- BaAl2Se2S2 [Cccm], temperature: 600 K: r2SCAN+rVV10 cubic forces at classical thermal displacements percent of harmonic 25, four phonon percent of heat carrying phonons scattering 13, tunnelling percent of conductivity 11
- D022 VNi3 [I4/mmm], at 300 K: r2SCAN cubic forces at classical thermal displacements percent of harmonic 14, four phonon percent of heat carrying phonons scattering 14, tunnelling percent of conductivity 1
- CuCdGaS3 [Cm], temperature: 600 K: r2SCAN cubic forces at classical thermal displacements percent of harmonic 29, four phonon percent of heat carrying phonons scattering 29, tunnelling percent of conductivity 6
- ZnInGaTe4 [I-4], temperature: 300 K: r2SCAN+rVV10 cubic forces at classical thermal displacements percent of harmonic 20, four phonon percent of heat carrying phonons scattering 9, tunnelling percent of conductivity 1
- BaAl2GeS6 [P1], temperature: 300 K: r2SCAN cubic forces at classical thermal displacements percent of harmonic 16, four phonon percent of heat carrying phonons scattering 13, tunnelling percent of conductivity 14
- magnesiotaaffeite-2N'2S (Mg3BeAl8O16), temperature: 600 K: r2SCAN cubic forces at classical thermal displacements percent of harmonic 16, four phonon percent of heat carrying phonons scattering 4, tunnelling percent of conductivity 14
- Mg2FeNbO6 [R3], temperature: 600 K: r2SCAN+U cubic forces at classical thermal displacements percent of harmonic 21, four phonon percent of heat carrying phonons scattering 9, tunnelling percent of conductivity 18
- In5GaS8 [I-4], at 300 K: r2SCAN cubic forces at classical thermal displacements percent of harmonic 22, four phonon percent of heat carrying phonons scattering 17, tunnelling percent of conductivity 47
- BaAgCrSe3 [P2_1/m], temperature: 300 K: r2SCAN cubic forces at classical thermal displacements percent of harmonic 20, four phonon percent of heat carrying phonons scattering 14, tunnelling percent of conductivity 13
- Mg(VO)2(PO4)2 [P2_1/c], temperature: 300 K: r2SCAN+U cubic forces at classical thermal displacements percent of harmonic 14, four phonon percent of heat carrying phonons scattering 7, tunnelling percent of conductivity 9
- ZnNbO3F [C2/m], at 300 K: r2SCAN cubic forces at classical thermal displacements percent of harmonic 15, four phonon percent of heat carrying phonons scattering 9, tunnelling percent of conductivity 9
- BaAl2SiS6 [P1], temperature: 600 K: r2SCAN cubic forces at classical thermal displacements percent of harmonic 23, four phonon percent of heat carrying phonons scattering 20, tunnelling percent of conductivity 31
- beta-TeI, temperature: 300 K: r2SCAN+rVV10 cubic forces at classical thermal displacements percent of harmonic 21, four phonon percent of heat carrying phonons scattering 15, tunnelling percent of conductivity 7
- pyrochlore-type Pd2In2O7, temperature: 600 K: r2SCAN cubic forces at classical thermal displacements percent of harmonic 17, four phonon percent of heat carrying phonons scattering 13, tunnelling percent of conductivity 12
- BaYAgTe2S [Cmcm], at 300 K: r2SCAN+rVV10 cubic forces at classical thermal displacements percent of harmonic 21, four phonon percent of heat carrying phonons scattering 8, tunnelling percent of conductivity 6
- AcBr3 [P6_3/m], temperature: 600 K: r2SCAN+rVV10 cubic forces at classical thermal displacements percent of harmonic 26, four phonon percent of heat carrying phonons scattering 10, tunnelling percent of conductivity 18
- SbB2O4F [P3_2], temperature: 600 K: r2SCAN cubic forces at classical thermal displacements percent of harmonic 16, four phonon percent of heat carrying phonons scattering 23, tunnelling percent of conductivity 42
- zinc-blende InP [F-43m], at 300 K: r2SCAN+rVV10 cubic forces at classical thermal displacements percent of harmonic 18, four phonon percent of heat carrying phonons scattering 33, tunnelling percent of conductivity 0.00
- Ruddlesden-Popper SrSm2Al2O7, temperature: 300 K: r2SCAN cubic forces at classical thermal displacements percent of harmonic 11, four phonon percent of heat carrying phonons scattering 15, tunnelling percent of conductivity 10
- OsGa3 [P4_2/mnm], temperature: 600 K: r2SCAN cubic forces at classical thermal displacements percent of harmonic 19, four phonon percent of heat carrying phonons scattering 9, tunnelling percent of conductivity 8
- ZnMnAsO6 [P-31c], temperature: 300 K: r2SCAN+U cubic forces at classical thermal displacements percent of harmonic 16, four phonon percent of heat carrying phonons scattering 9, tunnelling percent of conductivity 7
- CaYAgTe3 [Pnma], temperature: 300 K: r2SCAN+rVV10 cubic forces at classical thermal displacements percent of harmonic 22, four phonon percent of heat carrying phonons scattering 7, tunnelling percent of conductivity 13
- CuGeON [Pmc2_1], temperature: 300 K: r2SCAN cubic forces at classical thermal displacements percent of harmonic 16, four phonon percent of heat carrying phonons scattering 12, tunnelling percent of conductivity 1
- TlGdSe2 [R-3m], temperature: 600 K: r2SCAN+rVV10 cubic forces at classical thermal displacements percent of harmonic 30, four phonon percent of heat carrying phonons scattering 28, tunnelling percent of conductivity 13